Crystal, Theory, Remark, Result
HfO2(010) [Pbca]/rhombohedral Bi2Te2Se(0001) interface, r²SCAN+rVV10, -, work of interfacial separation 0.368 J/m^2; shortest interatomic distance across the interface 2.91 Å; interface dipole 0.620 eV
"monoclinic Ir4Si5(001)/face-centered cubic Au(110) interface, fit 4", r²SCAN+rVV10, -, work of interfacial separation 2.62 J/m^2; shortest interatomic distance across the interface 2.33 Å; ΔΦ (film relative to the substrate) -0.649 eV
"hexagonal Ta3AlC2(0001)/rhombohedral CaCN2(11-20) interface, fit 2", r²SCAN+rVV10, this method failed a lab check: work of separation, work of interfacial separation 1.47 J/m^2
2D heterostructure In2Se3-oct/antimonene, r²SCAN+rVV10 with HSE06 band edges, "unreliable, as it has next to no gap; this method failed a lab check: barrier for holes", barrier height for holes going from the bottom layer to the top layer 1.43 eV